| Compound | Symmetry | Case | Method | Remark | Result |
|---|---|---|---|---|---|
| process SbI₃(g) + e⁻ → SbI₂(g) + I⁺(g) + 2e⁻ | - | - | PBE0-D3(BJ)//ωB97X-D3(BJ) | not checked against measurements | thermodynamic threshold energy at 0 K 12.46 eV |
| amorphous Al₂O₃ with 7.2 F per nm², with adsorbed SiH₄ | - | 0.90 intact molecules per nm² | RPBE-D3//r2SCAN+rVV10 | not checked against measurements; one small patch, and a learned potential made the glass; the surface is metastable, as it has a lower form | electronic adsorption energy ΔE_ads, exothermic negative -0.39 eV |
| gas-phase ligand-exchange reaction MoO₂F₂ + AlH(CH₃)₂ → MoH(O)₂F + Al(CH₃)₂F | - | - | ωB97X-D3(BJ) | - | TS entropy at 298 K and 1 bar relative to separated reactants (singlet pathway, step 2 of 2) -173.5 J/(mol K); ΔZPE‡ relative to separated reactants (singlet path, step 2 of 2) 7.9 kJ/mol |
| non-crystalline In-Ga oxide of metal composition In:Ga = 1:2 | - | O atom (bonded to 1 In and 2 Ga at 1.89 to 2.11 Å), quenched, defect-free, sample ID 1 | DFT-r2SCAN | such values missed their lab check; a learned potential made the glass | ¹⁷O quadrupole coupling C_Q (eQV_zz/h) 4.57 MHz; asymmetry parameter of the nuclear quadrupole interaction 0.81 |
| CH₃NH₂(ads) on IrAl(110) with Al/Ir termination | - | - | r2SCAN+rVV10//rev-vdW-DF2 | the same calculation in rev-vdW-DF2 missed its lab check | adsorbate binding energy (negative = attractive) -1.32 eV; ΔE_form with CH₄, NH₃ and H₂ gases as the energy reference -0.17 eV |
| beta-Si₃N₄ | - | boron-on-silicon substitution (B(Si)), charge 0, spin 1/2, about Cs symmetry, nucleus: Si with 4 N at 1.73 to 1.75 Å, 4.13 Å from the atom with the most spin, mean of 2 alike | DD-PBE0 on HSE06 geometries | the isotropic part lacks core polarization | ²⁹Si Fermi contact term 1.15 MHz; anisotropic part b of the silicon-29 hyperfine interaction (where A∥ = a + 2b) -0.22 MHz |
| an antiparallel bilayer of SnSe2 in AbC AcB stacking | - | under a vertical pressure of 8 GPa, sites lettered from the bottom, anions in capitals | rev-vdW-DF2 with spin-orbit coupling | not checked against measurements | valence band edge vs. the vacuum level above the top surface (at 0.39 of the way along Γ→K) -5.714 eV; layer-resolved VBM weight (layer 1, numbered bottom to top) 51 %; layer-resolved VBM weight (layer 2, numbered bottom to top) 49 %; E_CBM at M w.r.t. the vacuum above the top surface -5.410 eV; layer-resolved CBM weight (layer 1, numbered bottom to top) 32 %; layer-resolved CBM weight (layer 2, numbered bottom to top) 68 % |
| gas-phase ion-pair formation e⁻ + Ga(vinyl)3 → Ga(vinyl)2⁺ + C2H3⁻ + e⁻ | - | - | CCSD(T)//ωB97X-D3(BJ) | not checked against measurements | thermodynamic threshold energy at 0 K 9.13 eV |
| CHCHCHCO adsorbed on Ru(0001) | - | - | RPBE//rev-vdW-DF2 | the same calculation in rev-vdW-DF2 missed its lab check | ΔE_form with CH₄, H₂O and H₂ gases as the energy reference 5.20 eV |
| isolated molybdenum adatom on a two-layer pseudomorphic molybdenum film on the (110) surface of tantalum | - | - | transition-state theory on r2SCAN+rVV10 | not checked against measurements; the added element's arrangement is assumed | single-path hopping rate in the most favorable direction at 25 °C 130 s⁻¹; single-path hopping rate in the most favorable direction at 100 °C 14000 s⁻¹; single-path hopping rate in the most favorable direction at 250 °C 2.8e+06 s⁻¹; single-path hopping rate in the most favorable direction at 400 °C 5.2e+07 s⁻¹ |
| gaseous MoBr2(CO) | - | name: dibromo(carbonyl)molybdenum | binary-encounter-Bethe (BEB) theory on Hartree-Fock orbitals with an ωB97M-V threshold | not checked against measurements; Hartree-Fock's electronic state may differ from DFT's | electron-impact TICS at 10 eV 0.273 Å²; electron-impact TICS at 12 eV 1.05 Å²; electron-impact TICS at 15 eV 3.46 Å²; electron-impact TICS at 20 eV 6.96 Å²; electron-impact TICS at 30 eV 11.4 Å²; electron-impact TICS at 50 eV 14.6 Å² |
| aqueous conversion of [Zn(C10H12N2O8)]²⁻ (distorted octahedral, singlet, ligand bound by 2 amine N and 4 carboxyl O) to [Zn(C10H12N2O8)(H2O)]²⁻ (octahedral, singlet, ligand bound by 2 amine N and 3 carboxyl O) | - | balanced by liquid water; ligand, in any protonation state: ethylenediaminetetraacetate | PBE0-D3(BJ)/SMD//B3LYP-D4 with no outer waters | not checked against measurements | standard ΔG at 25 °C 14.4 kJ/mol |
| gaseous dichlorodioxochromium (CrO2Cl2) | - | O atom (bonded to Cr; one of 2 alike), isolated molecule | r2SCAN ΔSCF on r2SCAN+rVV10 geometries | - | O 1s core-electron binding energy (CEBE) relative to vacuum after calibration to a single measured line 538.75 eV; E_B(O 1s) − E_B(O 1s of O bonded to 2 H in gas-phase H₂O) -1.15 eV; O 1s BE shift, initial-state part (reference: O bonded to 2 H in gas-phase H₂O) 2.21 eV; O 1s core-level shift minus its initial-state part, relative to O bonded to 2 H in gas-phase H₂O -3.36 eV |
| Co segregant at the N-terminated Ru(0001)/TiN(111) coincidence interface | - | 1 solute per 1.01 nm², 16:13 surface unit cell match, twist angle 13.9°, TiN strain 0.3% and 0.3% | DFT-r2SCAN | not checked against measurements; an idealized interface, with no sites tried inside the TiN | free-surface segregation energy of a solute from a substitutional site in bulk Ru to the TiN fracture surface (negative if bound) -1.17 eV |
| CHOH* → CH* + OH* on Al-terminated Al₃Ti(110) | - | - | RPBE//rev-vdW-DF2 | - | activation energy from the adsorbed reactant 0.01 eV |
| CH₃C(CH₂)OH(ads) → CH₃C(CH)OH(ads) + H(ads) on the Mo(110) surface | - | - | optB88-vdW//rev-vdW-DF2 | not checked against measurements | Δ_rE for separately adsorbed species -0.55 eV |
| gaseous BMe(OH2)⁺ | - | doublet, cation of: aqua(methyl)boron | ωB97X-D3(BJ) | - | zero-point energy 1.747 eV; lowest harmonic vibrational frequency 33 cm-1; highest harmonic vibrational frequency 3733 cm-1 |
| gaseous RuMeCl2 | - | name: dichloro(methyl)ruthenium | ωB97X-D3(BJ) | - | zero-point energy 1.046 eV; lowest harmonic vibrational frequency 60 cm-1; highest harmonic vibrational frequency 3185 cm-1 |
| gas-phase dissociative ionization e⁻ + Ge(iPr)Cl3 → GeCl3⁺ + iPr + 2 e⁻ | - | - | PBE0-D3(BJ)//ωB97X-D3(BJ) | not checked against measurements | thermodynamic threshold energy at 0 K 11.54 eV |
| GaAs | F4̄3m | relaxed [111] tensile loading at a fixed hydrostatic pressure of −2 GPa, stress and strain measured from equilibrium at that pressure | DFT-r2SCAN | - | transverse strain ε_⊥ orthogonal to [11̄0] and the load under an applied tensile strain of 13.8% -1.0 %; transverse strain ε_⊥ orthogonal to [11̄0] and the load under an applied tensile strain of 15% -1.0 %; transverse strain ε_⊥ orthogonal to [11̄0] and the load under an applied tensile strain of 17.5% -0.9 % |
| LuB₂C | Pbam | geometry optimized at the r²SCAN level, axis convention c < a < b | DFT-HSE06 | - | a-axis ρ₀λ figure of merit in the constant-mean-free-path approximation 21.2 ×10⁻¹⁶ Ω m²; resistivity–mean free path product for transport along b, constant-λ approximation 28.3 ×10⁻¹⁶ Ω m²; ρ₀λ product along c (constant mean free path approximation) 12.8 ×10⁻¹⁶ Ω m²; resistivity times electron mean free path (same λ for all states, from the directional mean of the conductivity) 18.6 ×10⁻¹⁶ Ω m² |
| surface-bound SiBr₃ on silicon-terminated tetragonal WSi₂(112) | - | - | rev-vdW-DF2 | - | shortest bond from adsorbate Si to surface Si 2.34 angstrom; largest Br-Si bond length inside the adsorbate 2.25 angstrom |
| single La impurity in hydrogenated a-SiC with 42% H | - | +3 charge state, Fermi level at the middle of the gap, averaged over supercells using the most stable site in each | DFT-r2SCAN | not checked against measurements; the glass is a bond-switching model | solution energy with bulk lanthanum as the reference state 3.11 eV; incorporation energy relative to an isolated La atom -0.82 eV |
| amorphous In-Ga-Zn-O (In:Ga:Zn = 10:1:1) | - | O atom (bonded to 3 In and 1 Ga; 3.06 Å from the defect) at an O vacancy (charge 0; the missing O was bonded to 2 In and 1 Ga; nearest metals Ga at 1.8 Å, In at 2.1 Å, In at 2.6 Å, In at 3.1 Å and In at 3.2 Å) | DFT-r2SCAN | not checked against measurements; a learned potential made the glass; it may ionize in a larger cell; with the core hole its sign may differ | initial-state oxygen 1s core-electron binding energy minus its mean value in the film without defects 0.33 eV; O 1s binding energy shift in the initial-state approximation, relative to the same atom without the defect 0.10 eV |